Simulation summary

PBEsol predicts that ScPd6Si2 (P-62m) has a C33 of 178.1 GPa, a C44 of 64.87 GPa, a Poisson's ratio (Voigt–Reuss–Hill average) of 0.381, a polycrystalline longitudinal sound velocity of 4.964 km s⁻¹, an isotropic aggregate VS of 2.176 km s⁻¹ and a θD from the mean sound velocity of 299.5 K.